Computed values

We ran GGA-PBEsol on tetragonal Na<sub>2</sub>HfTaO<sub>6</sub> (space group P4/mmm) and found that its lowest Γ-point phonon frequency excluding acoustic modes (imaginary reported as negative) is -90.10 1/cm.
We ran GGA-PBEsol on cubic ZrRuMnAl (space group F-43m) and found that its ΔH<sub>f</sub> is -0.42 eV/atom.
We ran GGA-PBEsol on trigonal Mg<sub>2</sub>Hg<sub>3</sub>ZnS<sub>6</sub> (space group P3m1) and found that its average electron effective mass is 0.09 mₑ.
We ran MACE-MPA-0 (machine-learned potential) on hexagonal Pd<sub>3</sub>Co (space group P6<sub>3</sub>/mmc) (ε<sub>biax</sub> = -0.75% in the (0001) plane) and found that its strain energy E<sub>s</sub> is 1.540 meV atom⁻¹ and its average in-plane stress (tensile positive) is -2.298 GPa.
We ran DFT-LDA on Cr3Si-type Nb<sub>3</sub>Sb (remark: doubtful: the average over energy may be far from the value at the Fermi level itself, and can even change the other way) and found that its electronic density of states near the Fermi level (within about 0.2 eV) is 0.609 states/eV per atom.
When monoclinic C<sub>2</sub>H<sub>6</sub>Zn (space group P2<sub>1</sub>/c) is calculated with rVV10, the lowest Γ-point phonon frequency excluding acoustic modes (imaginary reported as negative) is 23.21 1/cm.
When UCo2Si2 (space group P4/nmm) is calculated with PBEsol+SOC, the calculated energy gap is 0.00 eV.
We ran rev-vdW-DF2 on Sc4Sn3Ge (space group Pmm2) and found that its calculated energy gap is 0.00 eV.
We ran PET-OMAD-S+D3(BJ) (machine-learned potential) on triclinic C<sub>20</sub>H<sub>10</sub>N<sub>2</sub> (space group P-1) (at a pressure of 3 GPa) and found that its lowest Γ-point phonon frequency excluding acoustic modes (imaginary reported as negative) is 57.75 1/cm.
When tetragonal Pu<sub>2</sub>Pt<sub>2</sub>Ga (space group P4/mbm) is calculated with GGA-PBEsol (remark: not the ground state), the total magnetic moment per atom is 2.04 μ_B/atom.
When monoclinic Co<sub>2</sub>PdPtMn<sub>8</sub> (space group C2/m) is calculated with GGA-PBEsol (remark: doubtful), the electronic density of states near the Fermi level (within about 0.4 eV) is 1.049 states/eV per atom, the spin polarisation of the electronic states near the Fermi level is -0.51 % and the maximum local spin moment is 2.200 μ_B.
We ran WC on monoclinic AgHSe (space group Cc) and found that its average electron effective mass is 0.19 mₑ.